Calculated properties

## gas-phase reaction ZrF3(OH) → ZrF2(OH) + F
a collision-limit estimate on CCSD(T)//PBE0-D3(BJ) results
remark: not checked against measurements
log10 of an upper bound on the high-pressure rate constant in s⁻¹ (200 °C): -54.3
log10 of an upper bound on the high-pressure rate constant in s⁻¹ (300 °C): -41.8
log10 of an upper bound on the high-pressure rate constant in s⁻¹ (400 °C): -33.1

## the gas-phase reaction Sn(guan)2 → Sn(guan) + guan, guan: N,N'-diisopropyl-2-dimethylamidoguanidinato
a collision-limit estimate on ωB97M-V//PBE0-D3(BJ) results
remark: not checked against measurements
log10 of an upper bound on the high-pressure rate constant in s⁻¹ (200 °C): -11.0
log10 of an upper bound on the high-pressure rate constant in s⁻¹ (300 °C): -5.2
log10 of an upper bound on the high-pressure rate constant in s⁻¹ (400 °C): -1.2

## gas-phase reaction GaMe2(NiPr2) → GaMe2 + NiPr2
a collision-limit estimate on ωB97M(2)//PBE0-D3(BJ) results
remark: not checked against measurements
log10 of an upper bound on the high-pressure rate constant in s⁻¹ (200 °C): -17.0
log10 of an upper bound on the high-pressure rate constant in s⁻¹ (300 °C): -10.6
log10 of an upper bound on the high-pressure rate constant in s⁻¹ (400 °C): -6.1

## gas-phase reaction GaBr3(OH2) → GaBr3 + H2O
a collision-limit estimate on PBE0-D3(BJ) results
remark: not checked against measurements
log10 of an upper bound on the high-pressure rate constant in s⁻¹ (200 °C): 8.9
log10 of an upper bound on the high-pressure rate constant in s⁻¹ (300 °C): 10.2
log10 of an upper bound on the high-pressure rate constant in s⁻¹ (400 °C): 11.1

## gas-phase reaction GaCl(OH)2 → GaCl(OH) + OH
a collision-limit estimate on PBE0-D3(BJ) results
remark: not checked against measurements
log10 of an upper bound on the high-pressure rate constant in s⁻¹ (200 °C): -26.2
log10 of an upper bound on the high-pressure rate constant in s⁻¹ (300 °C): -18.4
log10 of an upper bound on the high-pressure rate constant in s⁻¹ (400 °C): -13.0

## gas-phase reaction Zr(NHtBu)(NMe2)3 → Zr(NMe2)3 + NHtBu
a collision-limit estimate on ωB97M(2)//PBE0-D3(BJ) results
remark: not checked against measurements
log10 of an upper bound on the high-pressure rate constant in s⁻¹ (200 °C): -24.7
log10 of an upper bound on the high-pressure rate constant in s⁻¹ (300 °C): -16.8
log10 of an upper bound on the high-pressure rate constant in s⁻¹ (400 °C): -11.4

## gas-phase reaction [MnCl2]2 → 2 MnCl2
a collision-limit estimate on ωB97M(2)//PBE0-D3(BJ) results
remark: not checked against measurements; a ground state's spin is unsure
log10 of an upper bound on the high-pressure rate constant in s⁻¹ (200 °C): 1.7
log10 of an upper bound on the high-pressure rate constant in s⁻¹ (300 °C): 4.6
log10 of an upper bound on the high-pressure rate constant in s⁻¹ (400 °C): 6.6

## gas-phase reaction ZnF(OH) → Zn(OH) + F
a collision-limit estimate on ωB97M-V//PBE0-D3(BJ) results
remark: not checked against measurements
log10 of an upper bound on the high-pressure rate constant in s⁻¹ (200 °C): -39.4
log10 of an upper bound on the high-pressure rate constant in s⁻¹ (300 °C): -29.6
log10 of an upper bound on the high-pressure rate constant in s⁻¹ (400 °C): -22.7

## the gas-phase reaction [Cu(OEt)]2 → 2 Cu(OEt)
a collision-limit estimate on CCSD(T)//PBE0-D3(BJ) results
remark: not checked against measurements
log10 of an upper bound on the high-pressure rate constant in s⁻¹ (200 °C): -8.2
log10 of an upper bound on the high-pressure rate constant in s⁻¹ (300 °C): -3.4
log10 of an upper bound on the high-pressure rate constant in s⁻¹ (400 °C): 0.0

## gas-phase reaction Mn2(CO)10 → 2 Mn(CO)5
a collision-limit estimate on ωB97M(2)//PBE0-D3(BJ) results
remark: not checked against measurements; far from the other functionals; the dimer is a loose pair
log10 of an upper bound on the high-pressure rate constant in s⁻¹ (200 °C): -4.3
log10 of an upper bound on the high-pressure rate constant in s⁻¹ (300 °C): 0.1
log10 of an upper bound on the high-pressure rate constant in s⁻¹ (400 °C): 3.2

## gas-phase reaction Ba(OH)2 → Ba(OH) + OH
a collision-limit estimate on ωB97M-V//PBE0-D3(BJ) results
remark: not checked against measurements
log10 of an upper bound on the high-pressure rate constant in s⁻¹ (200 °C): -32.8
log10 of an upper bound on the high-pressure rate constant in s⁻¹ (300 °C): -24.2
log10 of an upper bound on the high-pressure rate constant in s⁻¹ (400 °C): -18.1

## gas-phase reaction WF5Br → WF5 + Br
a collision-limit estimate on r²SCAN-D4//PBE0-D3(BJ) results
remark: not checked against measurements
log10 of an upper bound on the high-pressure rate constant in s⁻¹ (200 °C): -14.0
log10 of an upper bound on the high-pressure rate constant in s⁻¹ (300 °C): -8.5
log10 of an upper bound on the high-pressure rate constant in s⁻¹ (400 °C): -4.7

## the gas-phase reaction YCl2(OEt) → YCl2 + OEt
a collision-limit estimate on CCSD(T)//PBE0-D3(BJ) results
remark: not checked against measurements
log10 of an upper bound on the high-pressure rate constant in s⁻¹ (200 °C): -36.2
log10 of an upper bound on the high-pressure rate constant in s⁻¹ (300 °C): -26.6
log10 of an upper bound on the high-pressure rate constant in s⁻¹ (400 °C): -19.8

## gas-phase reaction HfHCl3 → HfCl3 + H
a collision-limit estimate on PBE0-D3(BJ) results
remark: not checked against measurements
log10 of an upper bound on the high-pressure rate constant in s⁻¹ (200 °C): -17.4
log10 of an upper bound on the high-pressure rate constant in s⁻¹ (300 °C): -11.5
log10 of an upper bound on the high-pressure rate constant in s⁻¹ (400 °C): -7.4

## gas-phase reaction ZnBr → Zn + Br
a collision-limit estimate on ωB97M(2)//PBE0-D3(BJ) results
remark: not checked against measurements
log10 of an upper bound on the high-pressure rate constant in s⁻¹ (200 °C): -4.0
log10 of an upper bound on the high-pressure rate constant in s⁻¹ (300 °C): -0.8
log10 of an upper bound on the high-pressure rate constant in s⁻¹ (400 °C): 1.3

## gas-phase reaction BCl2I → BClI + Cl
a collision-limit estimate on PBE0-D3(BJ) results
remark: not checked against measurements
log10 of an upper bound on the high-pressure rate constant in s⁻¹ (200 °C): -35.9
log10 of an upper bound on the high-pressure rate constant in s⁻¹ (300 °C): -26.6
log10 of an upper bound on the high-pressure rate constant in s⁻¹ (400 °C): -20.1

## gas-phase reaction Te(NEtMe)2 → Te(NEtMe) + NEtMe
a collision-limit estimate on ωB97M-V//PBE0-D3(BJ) results
remark: not checked against measurements
log10 of an upper bound on the high-pressure rate constant in s⁻¹ (200 °C): 2.1
log10 of an upper bound on the high-pressure rate constant in s⁻¹ (300 °C): 5.4
log10 of an upper bound on the high-pressure rate constant in s⁻¹ (400 °C): 7.6

## gas-phase reaction SiMe(NH2)3 → SiMe(NH2)2 + NH2
a collision-limit estimate on ωB97M(2)//PBE0-D3(BJ) results
remark: not checked against measurements
log10 of an upper bound on the high-pressure rate constant in s⁻¹ (200 °C): -32.8
log10 of an upper bound on the high-pressure rate constant in s⁻¹ (300 °C): -23.7
log10 of an upper bound on the high-pressure rate constant in s⁻¹ (400 °C): -17.4

## gas-phase reaction Ge(NHtBu)4 → Ge(NHtBu)3 + NHtBu
a collision-limit estimate on r²SCAN-D4//PBE0-D3(BJ) results
remark: not checked against measurements
log10 of an upper bound on the high-pressure rate constant in s⁻¹ (200 °C): -9.7
log10 of an upper bound on the high-pressure rate constant in s⁻¹ (300 °C): -4.4
log10 of an upper bound on the high-pressure rate constant in s⁻¹ (400 °C): -0.7

## gas-phase reaction SnH2Br2 → SnH2Br + Br
a collision-limit estimate on ωB97M-V//PBE0-D3(BJ) results
remark: not checked against measurements
log10 of an upper bound on the high-pressure rate constant in s⁻¹ (200 °C): -17.8
log10 of an upper bound on the high-pressure rate constant in s⁻¹ (300 °C): -11.8
log10 of an upper bound on the high-pressure rate constant in s⁻¹ (400 °C): -7.5

## the gas-phase reaction [Zr(OMe)4]2 → 2 Zr(OMe)4
a collision-limit estimate on ωB97M-V//PBE0-D3(BJ) results
remark: not checked against measurements
log10 of an upper bound on the high-pressure rate constant in s⁻¹ (200 °C): 2.7
log10 of an upper bound on the high-pressure rate constant in s⁻¹ (300 °C): 5.3
log10 of an upper bound on the high-pressure rate constant in s⁻¹ (400 °C): 7.1

## gas-phase reaction MnBr2 → MnBr + Br
a collision-limit estimate on ωB97M-V//PBE0-D3(BJ) results
remark: not checked against measurements
log10 of an upper bound on the high-pressure rate constant in s⁻¹ (200 °C): -25.4
log10 of an upper bound on the high-pressure rate constant in s⁻¹ (300 °C): -18.1
log10 of an upper bound on the high-pressure rate constant in s⁻¹ (400 °C): -12.9

## gas-phase reaction BMe2(hmds) → BMe2 + hmds, hmds: bis(trimethylsilyl)amido
a collision-limit estimate on PBE0-D3(BJ) results
remark: not checked against measurements
log10 of an upper bound on the high-pressure rate constant in s⁻¹ (200 °C): -34.9
log10 of an upper bound on the high-pressure rate constant in s⁻¹ (300 °C): -25.0
log10 of an upper bound on the high-pressure rate constant in s⁻¹ (400 °C): -18.1

## gas-phase reaction NiCp2 → NiCp + Cp
a collision-limit estimate on PBE0-D3(BJ) results
remark: not checked against measurements
log10 of an upper bound on the high-pressure rate constant in s⁻¹ (200 °C): -17.4
log10 of an upper bound on the high-pressure rate constant in s⁻¹ (300 °C): -10.8
log10 of an upper bound on the high-pressure rate constant in s⁻¹ (400 °C): -6.2